According to DFT-HSE06, manganese on the titanium site in rutile titania (P42/mnm) (charge +1, spin 2, about C1 symmetry, nucleus: Mn with 6 O at 1.86 to 1.96 Å, part of the defect and with the most spin) (remark: transition-metal guests' couplings missed their lab check; a lower, rearranged state exists; the orbital term is left out, and may be large) has a principal ⁵⁵Mn hyperfine value (smallest in size) of -98.1 MHz, a principal ⁵⁵Mn hyperfine value (middle in size) of -104 MHz, a principal ⁵⁵Mn hyperfine value (largest in size) of -107 MHz and a core-polarization part of the isotropic ⁵⁵Mn hyperfine coupling of -185 MHz.